binary-encounter-Bethe (BEB) theory on Hartree-Fock orbitals with an ωB97M-V threshold run on gaseous In(MeCp)Me, name: methyl(methylcyclopentadienyl)indium (remark: not checked against measurements) finished: total ionization cross section at an incident electron energy of 50 eV = 20.2 Å², total ionization cross section at an incident electron energy of 70 eV = 21.2 Å², total ionization cross section at an incident electron energy of 100 eV = 20.5 Å², total ionization cross section at an incident electron energy of 200 eV = 16.2 Å², total ionization cross section at an incident electron energy of 500 eV = 9.59 Å², total ionization cross section at an incident electron energy of 1000 eV = 5.85 Å²